DFT results

Compound; Symmetry; Functional; Theoretical density [g cm⁻³]; E_compound − E_competing phases [meV per atom]
Fr2CsSb; Fm-3m, #225; r2SCAN+rVV10; 5.93; 4